Calculated properties

| formula | system | method | remark | result |
|---|---|---|---|---|
| isolated neutral As–Tl atom pair | ΔE = E$_{pair}$ − ΣE_atom, lowest electronic state identified | scalar-relativistic MP2 | not checked against measurements | interaction energy (0.9 Å apart) 362.6 eV; interaction energy (1 Å apart) 223.3 eV |
| isolated neutral Co–Sb atom pair | ΔE = E$_{pair}$ − ΣE_atom, lowest electronic state identified | scalar-relativistic LDA | not checked against measurements | interaction energy (1.3 Å apart) 36.71 eV; interaction energy (1.4 Å apart) 22.06 eV; interaction energy (1.5 Å apart) 12.33 eV; interaction energy (1.6 Å apart) 6.111 eV; interaction energy (1.8 Å apart) -0.281 eV; interaction energy (2 Å apart) -2.572 eV |
| isolated neutral I–Re atom pair | ΔE = E$_{pair}$ − ΣE_atom, lowest electronic state identified | scalar-relativistic CCSD(T) | not checked against measurements; lacks spin-orbit coupling, which matters here | interaction energy (1.2 Å apart) 138.5 eV; interaction energy (1.3 Å apart) 92.62 eV; interaction energy (1.4 Å apart) 61.20 eV; interaction energy (1.5 Å apart) 40.28 eV; interaction energy (1.6 Å apart) 26.42 eV; interaction energy (1.8 Å apart) 9.917 eV |
| isolated neutral Sb–Lu atom pair | ΔE = E$_{pair}$ − ΣE_atom, lowest electronic state identified | scalar-relativistic Hartree-Fock | not checked against measurements | interaction energy (0.9 Å apart) 438.7 eV; interaction energy (1 Å apart) 281.0 eV; interaction energy (1.1 Å apart) 185.7 eV; interaction energy (1.2 Å apart) 124.5 eV; interaction energy (1.3 Å apart) 84.15 eV; interaction energy (1.4 Å apart) 57.36 eV |
| isolated neutral Kr–Nb atom pair | ΔE = E$_{pair}$ − ΣE_atom, lowest electronic state identified | scalar-relativistic MP2 | not checked against measurements | interaction energy (0.9 Å apart) 296.0 eV; interaction energy (1 Å apart) 195.0 eV; interaction energy (1.1 Å apart) 129.5 eV; interaction energy (1.2 Å apart) 87.49 eV; interaction energy (1.3 Å apart) 58.95 eV; interaction energy (1.4 Å apart) 40.08 eV |
| isolated neutral He–Sr atom pair | ΔE = E$_{pair}$ − ΣE_atom, lowest electronic state identified | scalar-relativistic PBE0 | not checked against measurements | interaction energy (2.2 Å apart) 0.624 eV; interaction energy (2.4 Å apart) 0.439 eV; interaction energy (2.6 Å apart) 0.319 eV; interaction energy (2.8 Å apart) 0.232 eV; interaction energy (3 Å apart) 0.165 eV; interaction energy (3.25 Å apart) 0.105 eV |
| isolated neutral Ag–Ir atom pair | ΔE = E$_{pair}$ − ΣE_atom, lowest electronic state identified | scalar-relativistic MP2 | not checked against measurements; lacks spin-orbit coupling, which matters here | interaction energy (1.1 Å apart) 169.0 eV; interaction energy (1.2 Å apart) 108.3 eV; interaction energy (1.3 Å apart) 69.33 eV; interaction energy (1.4 Å apart) 43.91 eV; interaction energy (1.5 Å apart) 27.57 eV; interaction energy (1.6 Å apart) 17.09 eV |
| isolated neutral H–Kr atom pair | ΔE = E$_{pair}$ − ΣE_atom, lowest electronic state identified | scalar-relativistic PBE0 | not checked against measurements | interaction energy (0.05 Å apart) 6967.3 eV; interaction energy (0.07 Å apart) 4367.1 eV; interaction energy (0.1 Å apart) 2565.2 eV; interaction energy (0.125 Å apart) 1790.4 eV; interaction energy (0.15 Å apart) 1304.0 eV; interaction energy (0.2 Å apart) 749.7 eV |
| isolated neutral Cd–Te atom pair | ΔE = E$_{pair}$ − ΣE_atom, lowest electronic state identified | scalar-relativistic CCSD(T) | not checked against measurements | interaction energy (0.7 Å apart) 1153.6 eV; interaction energy (1 Å apart) 288.7 eV; interaction energy (1.1 Å apart) 182.9 eV; interaction energy (1.2 Å apart) 116.4 eV; interaction energy (1.3 Å apart) 74.75 eV; interaction energy (1.4 Å apart) 48.38 eV |
| He + He system (two neutral atoms in free space) | ΔE = E$_{pair}$ − ΣE_atom, lowest electronic state identified | scalar-relativistic Hartree-Fock | the same calculation in r2SCAN missed its lab check on noble gases' repulsion below 80 eV | interaction energy (0.6 Å apart) 19.43 eV; interaction energy (0.7 Å apart) 13.35 eV; interaction energy (0.8 Å apart) 9.109 eV; interaction energy (0.9 Å apart) 6.169 eV; interaction energy (1 Å apart) 4.152 eV; interaction energy (1.1 Å apart) 2.779 eV |
| isolated neutral Zr–Os atom pair | ΔE = E$_{pair}$ − ΣE_atom, lowest electronic state identified | scalar-relativistic ωB97M-V | not checked against measurements; lacks spin-orbit coupling, which matters here | interaction energy (1.1 Å apart) 132.7 eV; interaction energy (1.2 Å apart) 78.42 eV; interaction energy (1.3 Å apart) 44.98 eV; interaction energy (1.4 Å apart) 24.28 eV; interaction energy (1.5 Å apart) 11.60 eV; interaction energy (1.6 Å apart) 4.003 eV |
| an isolated pair of neutral Mo and Sb atoms | lowest electronic state found, relative to the separate atoms | scalar-relativistic CCSD(T) | not checked against measurements; less sure, as one determinant describes the pair poorly | interaction energy (1.6 Å apart) 21.95 eV |
| isolated neutral Ga–Hf atom pair | ΔE = E$_{pair}$ − ΣE_atom, lowest electronic state identified | scalar-relativistic ωB97M-V | not checked against measurements; lacks spin-orbit coupling, which matters here | interaction energy (1.6 Å apart) 12.35 eV; interaction energy (1.8 Å apart) 5.012 eV; interaction energy (2 Å apart) 1.389 eV; interaction energy (2.2 Å apart) -0.403 eV; interaction energy (2.4 Å apart) -1.230 eV |
| isolated neutral H–La atom pair | ΔE = E$_{pair}$ − ΣE_atom, lowest electronic state identified | scalar-relativistic Hartree-Fock | not checked against measurements | interaction energy (1.2 Å apart) 5.724 eV; interaction energy (1.3 Å apart) 3.252 eV; interaction energy (1.4 Å apart) 1.521 eV; interaction energy (1.5 Å apart) 0.294 eV; interaction energy (1.6 Å apart) -0.573 eV |
| Ni + Ni system (two neutral atoms in free space) | ΔE = E$_{pair}$ − ΣE_atom, lowest electronic state identified | scalar-relativistic MP2 | not checked against measurements; less sure, as one determinant describes the pair poorly; far from CCSD(T), as second order isn't enough | interaction energy (1.6 Å apart) -0.861 eV |
| isolated neutral Tc–Bi atom pair | ΔE = E$_{pair}$ − ΣE_atom, lowest electronic state identified | scalar-relativistic CCSD(T) | not checked against measurements; lacks spin-orbit coupling, which matters here | interaction energy (2.2 Å apart) -0.389 eV; interaction energy (2.4 Å apart) -1.306 eV |
| isolated neutral Y–Pb atom pair | ΔE = E$_{pair}$ − ΣE_atom, lowest electronic state identified | scalar-relativistic MP2 | not checked against measurements | interaction energy (1 Å apart) 288.1 eV |
| an isolated pair of neutral Al and Re atoms | lowest electronic state found, relative to the separate atoms | scalar-relativistic ωB97M-V | not checked against measurements; lacks spin-orbit coupling, which matters here | interaction energy (1.5 Å apart) 13.06 eV; interaction energy (1.6 Å apart) 8.136 eV; interaction energy (1.8 Å apart) 2.589 eV; interaction energy (2 Å apart) 0.235 eV; interaction energy (2.2 Å apart) -0.627 eV |
| Fe + Fe system (two neutral atoms in free space) | ΔE = E$_{pair}$ − ΣE_atom, lowest electronic state identified | scalar-relativistic Hartree-Fock | not checked against measurements | interaction energy (1.2 Å apart) 31.20 eV; interaction energy (1.3 Å apart) 23.32 eV; interaction energy (1.4 Å apart) 17.00 eV; interaction energy (1.5 Å apart) 12.70 eV; interaction energy (1.6 Å apart) 9.116 eV; interaction energy (1.8 Å apart) 4.984 eV |
| isolated neutral Al–Sn atom pair | ΔE = E$_{pair}$ − ΣE_atom, lowest electronic state identified | scalar-relativistic ωB97M-V | not checked against measurements | interaction energy (1.2 Å apart) 46.64 eV; interaction energy (1.3 Å apart) 31.56 eV; interaction energy (1.4 Å apart) 21.52 eV; interaction energy (1.5 Å apart) 14.58 eV; interaction energy (1.6 Å apart) 9.686 eV; interaction energy (1.8 Å apart) 3.693 eV |
| an isolated pair of neutral Mg and Si atoms | lowest electronic state found, relative to the separate atoms | scalar-relativistic MP2 | not checked against measurements | interaction energy (0.8 Å apart) 103.8 eV; interaction energy (0.9 Å apart) 67.23 eV; interaction energy (1 Å apart) 45.76 eV; interaction energy (1.1 Å apart) 32.43 eV; interaction energy (1.2 Å apart) 23.64 eV; interaction energy (1.3 Å apart) 17.49 eV |
| isolated neutral Ti–Fe atom pair | ΔE = E$_{pair}$ − ΣE_atom, lowest electronic state identified | scalar-relativistic r²SCAN | not checked against measurements; r2SCAN's free Ti atom has a configuration that isn't the lowest in CCSD(T) | interaction energy (1.4 Å apart) -0.181 eV; interaction energy (1.5 Å apart) -2.014 eV |
| isolated neutral Pd–Pb atom pair | ΔE = E$_{pair}$ − ΣE_atom, lowest electronic state identified | scalar-relativistic PBE0 | not checked against measurements; lacks spin-orbit coupling, which matters here | interaction energy (1.2 Å apart) 134.1 eV; interaction energy (1.3 Å apart) 87.11 eV; interaction energy (1.4 Å apart) 56.15 eV; interaction energy (1.5 Å apart) 35.63 eV; interaction energy (1.6 Å apart) 22.11 eV; interaction energy (1.8 Å apart) 7.155 eV |
| an isolated pair of neutral V and Br atoms | lowest electronic state found, relative to the separate atoms | scalar-relativistic MP2 | not checked against measurements | interaction energy (0.9 Å apart) 183.3 eV; interaction energy (1 Å apart) 114.8 eV; interaction energy (1.1 Å apart) 74.19 eV; interaction energy (1.2 Å apart) 47.98 eV; interaction energy (1.3 Å apart) 30.17 eV; interaction energy (1.4 Å apart) 18.53 eV |